First-principles data

1. amorphous InGaZnO4, O atom (bonded to 1 In and 2 Ga; to 1 In, 2 Ga and 1 Zn without the defect; 2.75 Å from the defect) at an O vacancy holding one H (charge +1; as H on metal; the missing O was bonded to 1 In, 1 Ga and 1 Zn; nearest metals Zn at 1.9 Å, Ga at 2.0 Å, In at 2.2 Å, Ga at 2.6 Å and Ga at 2.9 Å): DFT (r2SCAN) (remark: not checked against measurements; a learned potential made the glass; without the cell's charged background, about 0.2 eV higher per unit of positive charge; with the core hole its sign may differ) ΔE_B(O 1s, initial state) with respect to the pristine-film O average 0.25 eV, initial-state ΔBE(O 1s) vs. the same atom without the defect 0.11 eV